DFT results

Compound  Symmetry  System  Functional  Result
Al$_{2}$BiTiO$_{6}$  R32, No. 155  -  HSE  calculated band gap 0.0 eV
ZrTi3O8  P-4m2  -  GGA-PBEsol  calculated direct band gap 2.179 eV
MgCuZn4O6  P3m1  at 2 GPa  GGA-PBE  maximum spin magnetic moment on a single atom 0.293 Bohr magnetons
CoRe$_{2}$B$_{2}$  P4/mbm, No. 127  -  GGA-PBEsol  density of states within about 0.2 eV of the Fermi energy 0.633 states/eV per atom